{"compound": "body-centered cubic V", "system": "-1% biaxial strain in the (111) plane", "method": "MACE-MPA-0 (machine-learned potential)", "E_strain [meV/atom]": 0.399, "avg. in-plane stress (+ = tension) [GPa]": -0.548}